Simulation summary

Formula, Space group, System, Theory, r2SCAN direction-averaged lattice thermal conductivity κL at 300 K [W/m-K], "Lattice contribution to the thermal conductivity along the least conducting axis at 300 K, calculated by solving the BTE with the r²SCAN functional [W/m-K]", "Lattice thermal conductivity anisotropy ratio κ_max/κ_min at 300 K (BTE, r2SCAN)", "Mean relative phonon linewidth at 300 K (BTE, r2SCAN) [%]", "Wigner coherence term as a fraction of the total lattice thermal conductivity at 300 K (r2SCAN, Boltzmann transport) [%]"
tetragonal BeZn3S4, #115, temperature: 300, Boltzmann equation in r2SCAN, 20.2, 17.14, 1.26, 1.08, 0.56
monoclinic Al6Mg5O14, #12, temperature: 300, Boltzmann equation in r2SCAN, 17.6, 11.48, 2.31, 1.01, 5.46
AlSi4C4N, R3m, temperature: 300, Boltzmann equation in r2SCAN, 266.6, 189.93, 1.61, 0.15, 0.20
Zn2GaO2N, P63mc, temperature: 300, Boltzmann equation in r2SCAN, 46.8, 35.90, 1.45, 0.77, 0.30